First-principles data

PBEsol+DMFT on the frontier bands at 600 K, paramagnetic predicts that Mn$_2$Ba$_5$O$_9$ (Imm2, No. 44) (kelvin: 600) has a calculated electronic gap of the paramagnetic phase from dynamical mean-field theory applied to the frontier bands of 3.7 eV, a screened local moment along a single axis in paramagnetic frontier-band DMFT of 3 μ_B and a z component of the instantaneous local moment in frontier-band DMFT of 3 μ_B.